Q: What does DFT-r2SCAN give for C on Si's site next to interstitial Li in alpha-quartz SiO2 (space group P3221) (charge +1, C2 symmetry, atom: the defect's C, with 4 O as neighbours)?
A: The highest single-atom vibrational wavenumber with all other atoms frozen is 1004 1/cm, the second-highest vibrational wavenumber from the single-atom partial Hessian (all other atoms frozen) is 932 1/cm and the Einstein wavenumber along the softest principal axis (all other atoms fixed) is 878 1/cm.

Q: What does DFT-r2SCAN give for C on O's site next to interstitial H in monoclinic HfO2 (space group P21/c) (charge +3, at a 3-fold site of O, C1 symmetry, atom: the defect's C, with 1 H, 2 O and 3 Hf as neighbours)?
A: The highest single-atom vibrational wavenumber with all other atoms frozen is 1080 1/cm, the second-highest vibrational wavenumber from the single-atom partial Hessian (all other atoms frozen) is 801 1/cm and the Einstein wavenumber along the softest principal axis (all other atoms fixed) is 747 1/cm.

Task: estimate the DFT-r2SCAN result for the Ge_Si-O_C complex in 4H-silicon carbide (4H polytype, charge +2, C3v symmetry, atom: the defect's O, with 3 Si and 1 Ge as neighbours).
Answer: highest single-atom vibrational wavenumber with all other atoms frozen 411 1/cm, second-highest vibrational wavenumber from the single-atom partial Hessian (all other atoms frozen) 407 1/cm and Einstein wavenumber along the softest principal axis (all other atoms fixed) 397 1/cm

Q: What does DFT-r2SCAN give for an O_i center in β-silicon nitride (space group No. 176) (charge +1, C1 symmetry, atom: the defect's O, with 1 N and 1 Si as neighbours)?
A: The highest single-atom vibrational wavenumber with all other atoms frozen is 1036 1/cm, the second-highest vibrational wavenumber from the single-atom partial Hessian (all other atoms frozen) is 475 1/cm and the Einstein wavenumber along the softest principal axis (all other atoms fixed) is 318 1/cm.

Q: What does DFT-r2SCAN give for the Ge_Si-N_i complex in silicon-I (charge -1, C1 symmetry, atom: the defect's N, with 2 Si as neighbours)?
A: The highest single-atom vibrational wavenumber with all other atoms frozen is 1099 1/cm, the second-highest vibrational wavenumber from the single-atom partial Hessian (all other atoms frozen) is 354 1/cm and the Einstein wavenumber along the softest principal axis (all other atoms fixed) is 120 1/cm.

Q: What does DFT-r2SCAN give for the C_O-H_i complex in HfZrO4 (HZO) (space group No. 7) (polar orthorhombic phase, Hf and Zr in alternate (001) planes, charge +3, at a 3-fold site of O, C1 symmetry, atom: the defect's H, with 1 C, 1 Zr and 1 Hf as neighbours) (remark: the structure may be metastable in r2SCAN)?
A: The highest single-atom vibrational wavenumber with all other atoms frozen is 2913 1/cm, the second-highest vibrational wavenumber from the single-atom partial Hessian (all other atoms frozen) is 1338 1/cm and the Einstein wavenumber along the softest principal axis (all other atoms fixed) is 1066 1/cm.

Q: What does DFT-r2SCAN give for the N_O-N_O complex in alpha-aluminum oxide (charge 0, C1 symmetry, atom: the other of the defect's two N, with 1 N and 3 Al as neighbours)?
A: The highest single-atom vibrational wavenumber with all other atoms frozen is 783 1/cm, the second-highest vibrational wavenumber from the single-atom partial Hessian (all other atoms frozen) is 672 1/cm and the Einstein wavenumber along the softest principal axis (all other atoms fixed) is 457 1/cm.

Task: estimate the DFT-r2SCAN result for interstitial O in bixbyite In2O3 (space group Ia-3) (charge +2, C1 symmetry, atom: the defect's O, with 2 O and 1 In as neighbours).
Answer: highest single-atom vibrational wavenumber with all other atoms frozen 732 1/cm, second-highest vibrational wavenumber from the single-atom partial Hessian (all other atoms frozen) 595 1/cm and Einstein wavenumber along the softest principal axis (all other atoms fixed) 253 1/cm

Q: What does DFT-r2SCAN give for the As_N-P_N complex in hexagonal gallium nitride (charge +2, C1 symmetry, atom: the defect's P, with 4 Ga and 1 As as neighbours)?
A: The highest single-atom vibrational wavenumber with all other atoms frozen is 427 1/cm, the second-highest vibrational wavenumber from the single-atom partial Hessian (all other atoms frozen) is 413 1/cm and the Einstein wavenumber along the softest principal axis (all other atoms fixed) is 267 1/cm.